DFT results

Ta₅WV₄ [#123] by MACE-MPA-0 (machine-learned potential) (remark: without LO-TO splitting) => highest zone-center phonon frequency 198 cm⁻¹
4BS (Pb₅SO₈), -1% (001) biaxial strain by PBEsol (remark: without LO-TO splitting) => highest zone-center phonon frequency 1067 cm⁻¹
Ti₆CoPd [#200] by HSE06 (remark: without LO-TO splitting) => highest zone-center phonon frequency 284 cm⁻¹
Rb2PtF5 [P4/mmm] by PET-MAD-S 1.6 (machine-learned potential) (remark: without LO-TO splitting) => highest zone-center phonon frequency 547 cm⁻¹
C4H4N8O2 [P21/c], at 1.5 GPa by rVV10 (remark: without LO-TO splitting) => highest zone-center phonon frequency 3256 cm⁻¹
MnFe₄Pt₃Co₄ [#47] by MACE-MPA-0 (machine-learned potential) (remark: without LO-TO splitting) => highest zone-center phonon frequency 234 cm⁻¹
YbPt5 [P6/mmm] by PET-OMat-S (machine-learned potential) (remark: without LO-TO splitting) => highest zone-center phonon frequency 243 cm⁻¹
RhNi₃Al₄ [#123] by r2SCAN (remark: without LO-TO splitting) => highest zone-center phonon frequency 405 cm⁻¹
BeMg₃Te₄ [#115] by SevenNet-0 (machine-learned potential) (remark: without LO-TO splitting) => highest zone-center phonon frequency 436 cm⁻¹
CsGeBiCl₆ [#149] by r2SCAN (remark: without LO-TO splitting) => highest zone-center phonon frequency 246 cm⁻¹
NbAu₄ [#139] by SevenNet-l3i5 (machine-learned potential) (remark: without LO-TO splitting) => highest zone-center phonon frequency 204 cm⁻¹
Co₄NiAl₅ [#123] by EAM (force field) (remark: without LO-TO splitting) => highest zone-center phonon frequency 301 cm⁻¹
C4H7I2NS2 [Cc], +2.4% uniaxial strain along [010], other dimensions held by PBEsol (remark: without LO-TO splitting) => highest zone-center phonon frequency 3056 cm⁻¹
H₅AsCl₂ [#44] by PBEsol+D3 (remark: without LO-TO splitting) => highest zone-center phonon frequency 2079 cm⁻¹
C20H14F4O4 [P-1], at 0.5 GPa by rVV10 (remark: without LO-TO splitting) => highest zone-center phonon frequency 3172 cm⁻¹
Au₂CoSn [#216] by optPBE-vdW (remark: without LO-TO splitting) => highest zone-center phonon frequency 125 cm⁻¹